Simulation summary

HSE06 hybrid DFT predicts that a (0 0 1)-oriented ZrIr surface (Cmcm, No. 63) (4.3 Å thin film) has a calculated E_gap of 0.00 eV.
DFT (PBEsol) gives CuZnAs (P-3m1, No. 164) a calculated E_gap of 0.00 eV.